{"compound": "clean Cu(100) surface", "system": "reaction MoCl5 → MoCl4* + Cl* at a full inhibitor layer of aniline (bound by aniline → C6H6N* + ½ H2; 3.9 per nm²), cell footprint 1.01 nm²", "method": "r2SCAN+rVV10", "remark": "not checked against measurements; the inhibitors move aside, over an unknown barrier; the top may be a constrained point on the way into the layer", "ΔE‡ relative to the separated reactants [eV]": -0.17, "transition-state destabilization by the inhibitor (positive if raised), inhibited minus uninhibited surface at their respective best sites [eV]": 4.02}
{"compound": "a-Al2O3 with an OH site density of 7.2 sites/nm²", "system": "reaction O-H* + MoO2Cl2 → O-MoO2Cl* + HCl at a full inhibitor layer of butylsilane (bound by SiH3(nBu) + H* → SiC4H11* + H2; 2.7 per nm²), less one molecule per cell,, 10 Pa gas pressure, 1.11 nm² cell", "method": "transition-state theory on ωB97M-V//r2SCAN+rVV10", "remark": "not checked against measurements; a higher saddle may lie on the way; an unconfirmed saddle; one patch of a glass that a learned potential made; the separated products may be too high; the slab has a lower form; with estimated vibrations", "log10 of the site-normalised net rate (s⁻¹) at 250 °C, parallel reactions not considered": 2.1, "log10 of the site-normalised net rate (s⁻¹) at 400 °C, parallel reactions not considered": 1.4, "log10 of the site-normalised net rate (s⁻¹) at 550 °C, parallel reactions not considered": 0.9}
{"compound": "a-HfO2 with an OH site density of 6.7 sites/nm²", "system": "reaction C6H4N3* + H2O → benzotriazole + OH* at a full inhibitor layer of benzotriazole (bound by benzotriazole + OH* → C6H4N3* + H2O; 4.2 per nm²), 10 Pa gas pressure, 1.19 nm² cell", "method": "transition-state theory on rev-vdW-DF2//r2SCAN+rVV10", "remark": "r2SCAN+rVV10 missed its lab check on layers' densities and losses; one patch of a glass that a learned potential made; the loss may only thin the layer", "log10 of the site-normalised net rate (s⁻¹) at 150 °C, parallel reactions not considered": 4.3, "log10 of the site-normalised net rate (s⁻¹) at 250 °C, parallel reactions not considered": 4.4, "log10 of the site-normalised net rate (s⁻¹) at 350 °C, parallel reactions not considered": 4.5, "log10 of the site-normalised net rate (s⁻¹) at 450 °C, parallel reactions not considered": 4.5}
{"compound": "clean W(110) surface", "system": "reaction [C4H9S]* + MoCl5 → Cl* + [C4H9S]MoCl4 at a full inhibitor layer of butanethiol (bound by BuSH → C4H9S* + ½ H2; 6.1 per nm²), less one molecule per cell,, cell footprint 1.48 nm²", "method": "r2SCAN+rVV10", "remark": "not checked against measurements; the reference layer relaxed to a lower form", "overall reaction energy, separated reactants to separated products [eV]": 0.14}
{"compound": "α-cristobalite SiO2(101) with 4.9 Si-H per nm²", "system": "reaction Si-H* + Hf(MeCp)2Me(OMe) → Si-OMe* + HfH(MeCp)2Me (Hf(MeCp)2Me(OMe) = methoxo(methyl)bis(methylcyclopentadienyl)hafnium), 1.63 nm² cell", "method": "ωB97M-V//r2SCAN+rVV10", "remark": "not checked against measurements", "ΔE_rxn (separated reactants → adsorbed products) [eV]": -0.45, "overall reaction energy, separated reactants to separated products [eV]": 0.21, "by-product desorption energy [eV]": 0.65}
{"compound": "Cu2O(100) with 5.6 bridging OH per nm² (a model of copper's native oxide), carrying the product of O-H* + Ru(EtCp)(dmpd) → O-Ru(EtCp)* + Hdmpd", "system": "reaction Ru(EtCp)* + H2 → RuH(EtCp)* + H* (with that H on an atom that held the fragment), cell footprint 1.43 nm²", "method": "rev-vdW-DF2//r2SCAN+rVV10", "remark": "not checked against measurements; the precursor's own reaction is doubtful", "transition-state energy relative to the adsorbed state [eV]": 1.00, "ΔE‡ relative to the separated reactants [eV]": 0.91, "ΔE_rxn (separated reactants → adsorbed products, surface annealed) [eV]": -0.05}
{"compound": "clean Ru(0001) surface", "system": "reaction Si(OH)(OtBu)3 → C12H27O4Si* + H* (by O-H scission; Si(OH)(OtBu)3 = tris(tert-butoxy)(hydroxy)silane) at a full inhibitor layer of butanethiol (bound by BuSH → C4H9S* + ½ H2; 5.7 per nm²), cell footprint 1.57 nm²", "method": "rev-vdW-DF2//r2SCAN+rVV10", "remark": "not checked against measurements; a surface atom is drawn up, over an unknown barrier; from a constrained structure, not a true saddle", "ΔE‡ relative to the separated reactants [eV]": 7.07, "transition-state energy relative to the adsorbed state [eV]": 7.70, "transition-state destabilization by the inhibitor (positive if raised), inhibited minus uninhibited surface at their respective best sites [eV]": 7.93}
{"compound": "bare TiN(100) slab", "system": "reaction C2H5S* + H2 → C2H6S + H* at a full inhibitor layer of diethyl sulfide (bound by Et2S → C2H5S* + C2H5*; 2.2 per nm²), cell footprint 1.78 nm²", "method": "r2SCAN+rVV10", "remark": "this method missed its lab check on layers' densities and losses", "transition-state energy relative to the adsorbed state [eV]": 0.57, "ΔE‡ relative to the separated reactants [eV]": 0.43, "ΔE_rxn (separated reactants → adsorbed products) [eV]": 0.40, "overall reaction energy, separated reactants to separated products [eV]": 1.62, "by-product desorption energy [eV]": 1.22}
{"compound": "hydroxylated wurtzite ZnO(0001), with 5.6 bridging OH per nm²", "system": "tricarbonyl(trimethylenemethane)ruthenium adsorbed, 1.08 nm² cell", "method": "ωB97M-V//r2SCAN+rVV10", "remark": "not checked against measurements; a lower, reacted state exists; includes a rearrangement of the surface; the polar slab has an unscreened field", "energy of molecular adsorption, with negative values meaning bound [eV]": -0.68}
{"compound": "(110)-oriented silicon terminated with one hydrogen per topmost surface atom", "system": "reaction MoCl5 → MoCl4* + Cl* (opening one of the surface's Si-Si bonds), 10 Pa gas pressure, 1.25 nm² cell", "method": "transition-state theory on rev-vdW-DF2//r2SCAN+rVV10", "remark": "this method missed its lab check on sticking probabilities; a higher saddle may lie on the way; a spin crossing wasn't calculated; other bonds change too; the product can fall back, so it assumes a further step that takes 1 s; with estimated vibrations", "log10 of the site-normalised net rate (s⁻¹) at 150 °C, parallel reactions not considered": -15.4, "log10 of the site-normalised net rate (s⁻¹) at 250 °C, parallel reactions not considered": -15.1, "log10 of the site-normalised net rate (s⁻¹) at 350 °C, parallel reactions not considered": -14.8, "log10 of the site-normalised net rate (s⁻¹) at 450 °C, parallel reactions not considered": -14.6}
{"compound": "amorphous Si2N2O substrate exposing 1.7 NH2, 3.4 OH and 3.4 NH sites per square nanometer", "system": "reaction O-[C3H9Si]* + Hf(NMe2)4 → O-Hf(NMe2)3* + [C3H9Si]NMe2 (Hf(NMe2)4 = tetrakis(dimethylamido)hafnium) at a full inhibitor layer of (dimethylamino)trimethylsilane (bound by SiMe3(NMe2) + H* → SiC3H9* + C2H7N; 2.5 per nm²), less one molecule per cell,, cell footprint 1.18 nm²", "method": "ωB97M-V//r2SCAN+rVV10", "remark": "not checked against measurements; its edge-sharing tetrahedra may be unusually reactive; one patch of a glass that a learned potential made; the slab has a lower form", "ΔE_rxn (separated reactants → adsorbed products) [eV]": -0.53, "overall reaction energy, separated reactants to separated products [eV]": -0.71}
{"compound": "clean Co(0001) surface", "system": "reaction MoCl5 → MoCl4* + Cl* at a full inhibitor layer of ethanol (bound by EtOH → C2H5O* + ½ H2; 5.4 per nm²), cell footprint 1.47 nm²", "method": "optB88-vdW//r2SCAN+rVV10", "remark": "not checked against measurements; from a constrained structure, not a true saddle; the top may be a constrained point on the way into the layer", "ΔE‡ relative to the separated reactants [eV]": -1.33}
{"compound": "Mo(110)-(2×1)-O (0.5 ML, threefold hollow sites)", "system": "MoO2Cl2 adsorbed, cell footprint 1.12 nm²", "method": "optB88-vdW//r2SCAN+rVV10", "remark": "not checked against measurements; a bond of the adsorbed molecule is much longer than in the gas", "energy of molecular adsorption, with negative values meaning bound [eV]": -2.18}
{"compound": "Cl/NH-terminated β-Si3N4(0001) (6.0 Cl nm⁻², 6.0 NH nm⁻²)", "system": "reaction Cl* + MoF6 → F* + MoF5Cl, 10 Pa gas pressure, 1.50 nm² cell", "method": "transition-state theory on HSE06-D3(BJ)//r2SCAN+rVV10", "remark": "r2SCAN+rVV10 missed its lab check on sticking probabilities; with estimated vibrations", "log10 of the site-normalised net rate (s⁻¹) at 150 °C, parallel reactions not considered": -20.3, "log10 of the site-normalised net rate (s⁻¹) at 250 °C, parallel reactions not considered": -16.5, "log10 of the site-normalised net rate (s⁻¹) at 350 °C, parallel reactions not considered": -13.9, "log10 of the site-normalised net rate (s⁻¹) at 450 °C, parallel reactions not considered": -12.0}
{"compound": "hydroxylated monoclinic ZrO2(-111) with 4.5 bridging OH nm⁻²", "system": "reaction O-H* + Ru(EtCp)(dmpd) → O-Ru(EtCp)* + Hdmpd (Ru(EtCp)(dmpd) = (2,4-dimethylpentadienyl)(ethylcyclopentadienyl)ruthenium), 10 Pa gas pressure, 1.33 nm² cell", "method": "transition-state theory on r2SCAN+rVV10", "remark": "this method missed its lab check on sticking probabilities", "Arrhenius activation energy of the reaction from the adsorbed state at 250 °C [eV]": 1.45, "log10 of the pre-exponential factor for the reaction from the adsorbed state in s⁻¹ at 250 °C": 14.2, "log10(k/s⁻¹) from the adsorbed state at 250 °C": 0.2, "log10 of the reverse rate constant in s⁻¹ at 250 °C": 5.6, "log10 of the reaction probability per impingement at T = 250 °C": -8.9}
{"compound": "bare NiAl(110) slab", "system": "MoCl5 adsorbed on a full inhibitor layer of butanethiol (bound by BuSH → C4H9S* + ½ H2; 6.5 per nm²), 10 Pa gas pressure, 0.92 nm² cell", "method": "transition-state theory on r2SCAN+rVV10", "remark": "not checked against measurements; the adsorbed precursor is ionized, so this holds only at about one per cell; with estimated vibrations", "log10 θ_mol,eq (fractional, non-reactive) at 400 °C": -4.4}
{"compound": "Si0.5Ge0.5(100), with OH on each dimer's Si and H on its Ge, on alternate sides of the row", "system": "HfCl4 adsorbed on a full inhibitor layer of (dimethylamino)trimethylsilane (bound by SiMe3(NMe2) + H* → SiC3H9* + C2H7N; 3.3 per nm²), 1.22 nm² cell", "method": "transition-state theory on optB88-vdW//r2SCAN+rVV10", "remark": "not checked against measurements; one random arrangement of the alloy; with estimated vibrations", "log10 of the rate coefficient for molecular desorption in s⁻¹ at 150 °C": 12.2, "log10 of the rate coefficient for molecular desorption in s⁻¹ at 250 °C": 13.0}
{"compound": "bare cubic TaN(100), distorted", "system": "reaction Hacac → C5H8O2* (in which its C bonds to the surface's N; Hacac = acetylacetone (enol)), cell footprint 1.54 nm²", "method": "rev-vdW-DF2//r2SCAN+rVV10", "remark": "r2SCAN+rVV10 missed its lab check on barriers; a structure isn't fully relaxed; its electronic state is in doubt; the ideal slab's distortion is peculiar to this cell", "transition-state energy relative to the adsorbed state [eV]": 1.78, "ΔE‡ relative to the separated reactants [eV]": -1.24}
{"compound": "disordered RuO2 layer on Ru(0001), with 3.8 OH per nm² (a model of ruthenium's native oxide)", "system": "trimethylaluminium adsorbed, cell footprint 1.57 nm²", "method": "r2SCAN+rVV10", "remark": "not checked against measurements; a lower, reacted state exists; includes a change of the surface's moments; includes a rearrangement of the surface; one patch of a glass that a learned potential made", "energy of molecular adsorption, with negative values meaning bound [eV]": -2.31}
{"compound": "amorphous MoO3 with an OH density of 4.1 nm⁻², as a model of native Mo oxide", "system": "reaction Ru(tmm)(CO)3 → Ru(tmm)(CO)2* + CO (Ru(tmm)(CO)3 = tricarbonyl(trimethylenemethane)ruthenium) at a full inhibitor layer of aniline (bound by aniline + OH* → C6H6N* + H2O; 2.7 per nm²), cell footprint 1.46 nm²", "method": "optB88-vdW//r2SCAN+rVV10", "remark": "not checked against measurements; a structure isn't fully relaxed; one patch of a glass that a learned potential made", "overall reaction energy, separated reactants to separated products [eV]": 0.59}